Simulation summary

intermetallic ZrNi7 (No. 187) by PBEsol => volume 11.5 Å³/atom
TiZrHf4S2Se10 (No. 1), ε_biax = +3% in the (001) plane by rev-vdW-DF2 => volume 25.1 Å³/atom
Bi2Sc2Sb2Te9 (No. 8), at 4 GPa by optPBE-vdW => calculated smallest direct gap 0.489 eV
manganese rhodium chloride MnRhCl6 (No. 5), spin spiral, turn angle 120° by LDA+U => largest spin moment on one atom 3.914 μB, energy relative to the parallel start 2.991 meV per Mn atom
Ca2AgSbS4 (Imma), Imma order with 46% unlike pairs by PBEsol => formation energy -1.12 eV/atom
CuSrTeO6 (No. 149) by BEEF-vdW => volume 14.3 Å³/atom
BiMg2KRbSb (No. 39) by r²SCAN (remark: doubtful: it includes the strain energy of another functional's geometry) => formation energy -0.67 eV/atom
magnesium zinc tungsten nitride MgZn2WN4 (No. 121) by r²SCAN => lattice constant a 4.701 Å, lattice constant c 8.984 Å, density 6.605 g/cm³, mean distance to the nearest neighbour 1.942 Å